Calculated properties

Formula	Symmetry	Case	Method	Result
RhCo	I41/amd	(110) surface, 7.7 Å film	r2SCAN+rVV10	electronic density of states near the Fermi level (within about 0.2 eV) 0.895 states/eV per atom; spin polarization near the Fermi level -56.96 %; max. atomic spin moment m_s 2.288 Bohr magnetons
orthorhombic Zr2BN	Cmcm	-	r2SCAN+SOC	electronic density of states near the Fermi level (within about 0.2 eV) 0.279 states/eV per atom
monoclinic Ba3Au4Cu2	C2/m	-	HSE	electronic density of states near the Fermi level (within about 0.2 eV) 0.321 states/eV per atom
monoclinic Ge2SbSe3	P21/m	atomically thin sheet, 2-layer-thick film	r2SCAN+SOC	electronic density of states near the Fermi level (within about 0.2 eV) 0.197 states/eV per atom
tetragonal Fe2PtAu	P4/mmm	(110) slab, 3.8 Å thin film	DFT-LDA	electronic density of states near the Fermi level (within about 0.2 eV) 0.827 states/eV per atom; spin polarization near the Fermi level -61.74 %; max. atomic spin moment m_s 2.859 Bohr magnetons
orthorhombic SrAg2InGa	Imm2	(010) slab, 6.7 Å thin film	GGA-PBEsol	electronic density of states near the Fermi level (within about 0.2 eV) 0.589 states/eV per atom
orthorhombic FeCo6Ni5	Immm	(001) slab, 15.5 Å thin film	r²SCAN	electronic density of states near the Fermi level (within about 0.2 eV) 0.859 states/eV per atom; spin polarization near the Fermi level -68.00 %; max. atomic spin moment m_s 2.990 Bohr magnetons
rhombohedral Ba2IrNiZn6	R-3m	(11-20) slab, 9.9 Å thin film	HSE	electronic density of states near the Fermi level (within about 0.2 eV) 0.360 states/eV per atom
tetragonal Au3InSb2	I4/mmm	-	r²SCAN	electronic density of states near the Fermi level (within about 0.2 eV) 0.389 states/eV per atom
tetragonal Rh5Zn	P4/mmm	(101) slab, 10.5 Å thin film	EV93	electronic density of states near the Fermi level (within about 0.2 eV) 1.405 states/eV per atom
trigonal BaSrPt	P3m1	-	HSE03	electronic density of states near the Fermi level (within about 0.2 eV) 0.381 states/eV per atom
BaSbAs	P3m1	(11-20) surface, 9.6 Å film	DFT-LDA	electronic density of states near the Fermi level (within about 0.2 eV) 0.550 states/eV per atom